First-principles data

| formula | symmetry | method | result |
|---|---|---|---|
| rhombohedral PaCe$_{3}$K$_{3}$Se$_{8}$ | R$\bar{3}$m, No. 166 | r2SCAN+rVV10 shifted to the HSE06 gap | theoretical absorption threshold measured from the band-gap energy 0.00 eV; direct-transition absorption onset at α = 10 × 10⁴ cm⁻¹ 4.23 eV; direct optical absorption coefficient α at λ = 589 nm 0.84 per μm; ideal solar cell efficiency for a 0.5 μm thick absorber with direct absorption only 18.2 % |
| triclinic AuNaI$_{6}$ | P$\bar{1}$, No. 2 | r2SCAN+rVV10 shifted to the HSE06 gap | theoretical absorption threshold measured from the band-gap energy 0.05 eV; direct-transition absorption onset at α = 10 × 10⁴ cm⁻¹ 1.68 eV; direct optical absorption coefficient α at λ = 589 nm 36 per μm; ideal solar cell efficiency for a 0.5 μm thick absorber with direct absorption only 28.9 % |
| tetragonal ULi$_{3}$S$_{4}$ | I4/mmm, No. 139 | r2SCAN shifted to the HSE06 gap | theoretical absorption threshold measured from the band-gap energy 0.38 eV; direct-transition absorption onset at α = 10 × 10⁴ cm⁻¹ 2.89 eV; direct optical absorption coefficient α at λ = 589 nm 0.00 per μm; ideal solar cell efficiency for a 0.5 μm thick absorber with direct absorption only 10.7 % |
| orthorhombic Hf$_{2}$CoSrN$_{4}$ | Cmcm, No. 63 | r2SCAN shifted to the HSE06 gap | theoretical absorption threshold measured from the band-gap energy 0.44 eV; direct-transition absorption onset at α = 10 × 10⁴ cm⁻¹ 1.67 eV; direct optical absorption coefficient α at λ = 589 nm 38 per μm; ideal solar cell efficiency for a 0.5 μm thick absorber with direct absorption only 20.5 % |
| monoclinic IrBa$_{3}$LiO$_{6}$ | C2/c, No. 15 | r2SCAN shifted to the HSE06 gap | theoretical absorption threshold measured from the band-gap energy 0.04 eV; direct-transition absorption onset at α = 10 × 10⁴ cm⁻¹ 1.73 eV |
| tetragonal PbK | I4$_{1}$/acd, No. 142 | r2SCAN shifted to the HSE06 gap | theoretical absorption threshold measured from the band-gap energy 0.30 eV; direct-transition absorption onset at α = 10 × 10⁴ cm⁻¹ 1.32 eV; direct optical absorption coefficient α at λ = 589 nm 65 per μm; ideal solar cell efficiency for a 0.5 μm thick absorber with direct absorption only 20.0 % |
| triclinic CrInLa$_{3}$S$_{7}$ | P1, No. 1 | r2SCAN shifted to the HSE06 gap | theoretical absorption threshold measured from the band-gap energy 0.10 eV; direct-transition absorption onset at α = 10 × 10⁴ cm⁻¹ 4.24 eV; direct optical absorption coefficient α at λ = 589 nm 0.00 per μm; ideal solar cell efficiency for a 0.5 μm thick absorber with direct absorption only 9.5 % |
| monoclinic NpHgTl$_{2}$Br$_{8}$ | P2/m, No. 10 | r2SCAN+rVV10 shifted to the HSE06 gap | theoretical absorption threshold measured from the band-gap energy 0.34 eV; direct-transition absorption onset at α = 10 × 10⁴ cm⁻¹ 3.96 eV; direct optical absorption coefficient α at λ = 589 nm 0.00 per μm; ideal solar cell efficiency for a 0.5 μm thick absorber with direct absorption only 8.8 % |